Calculated properties

HSE03 gives ScAl3O6 in R3 (+1.2% uniaxial strain along [0001]) a calculated E_gap of 7.0 eV.